Q: What does PBE+U give for Rb$_{2}$K$_{4}$Fe$_{2}$O$_{5}$ (C2/m)?
A: The lattice constant a is 6.953 Å, the lattice constant b is 11.73 Å, the lattice constant c is 6.888 Å and the β of the conventional cell is 90.70 °.